DFT results

amorphous InGaZnO₄, H atom (neighbours Zn at 1.69 Å (which has 3 O), Zn at 1.77 Å (3 O); nearest O at 2.63 and 2.79 Å) at an O vacancy holding one H (charge 0; as H on metal; the missing O was bonded to 1 Ga and 3 Zn; nearest metals Zn at 1.7 Å, Zn at 1.9 Å, Ga at 2.1 Å, Zn at 2.2 Å and In at 3.4 Å) by r2SCAN meta-GGA (remark: not checked against measurements; a learned potential made the glass; it may ionize in a larger cell; this form is never the stable one in HSE06) → isotropic ¹H hyperfine coupling 243 MHz, principal ¹H hyperfine value (smallest in size) 240 MHz, principal ¹H hyperfine value (middle in size) 242 MHz, principal ¹H hyperfine value (largest in size) 247 MHz